First-principles data

r²SCAN+rVV10 gives the reaction Ta-N + H2S → Ta-SH + H-N of one molecule with one Ta-N bond in Ta3N5 glass (at one 2.01 Å bond picked for a low transition state and as typical, with the attacked Ta bonded to 5 N, and the leaving N to 3 Ta at angles of 101° and 141° to the bond) (remark: a learned potential made the glass; other bonds change too; the molecule falls apart with no barrier; the attacked bond doesn't fully break; includes a lasting rearrangement of the glass) a zero-point correction to the reaction energy (from the free gas and the empty glass) of 0.19 eV.
r²SCAN+rVV10 predicts that the etch step (*Ge)(*GeCl)(*Si)SiCl → the surface without it + SiCl2(g) (SiCl2 leaving, with its neighbour's Cl; once the site has reacted with 1 Cl2) on bare Si0.5Ge0.5(100), with buckled dimers (p(2×2)) (1.22 nm² cell) (remark: for the first to leave a perfect terrace; one random arrangement of the alloy) has a zero-point correction to the reaction energy (to the separated products) of -0.09 eV.
r²SCAN+rVV10 gives the etch step (*Ge)GeCl3 + Cl(g) → *Ge• + GeCl4(g) (Cl• breaking the last Ge-Ge back bond; once the site has reacted with 2 HCl) on (111) surface of germanium with one H atop every top-layer Ge atom (1.25 nm² cell) (remark: its electronic state is in doubt; without the halogen atom's spin-orbit coupling) a zero-point correction to the reaction energy (from the separated reactants to the separated products) of 0.01 eV.
r²SCAN+rVV10 gives the reaction In-O + H2 → In-H + H-O of one molecule with one In-O bond in In2O3 glass (at one 2.05 Å bond picked for a low product, with the attacked In bonded to 5 O, and the leaving O to 3 In at angles of 100° and 141° to the bond) (remark: a learned potential made the glass; other bonds change too; reducing the cations instead may be far more favourable; the attacked bond doesn't fully break) a zero-point correction to the reaction energy (from the free gas and the empty glass) of 0.19 eV.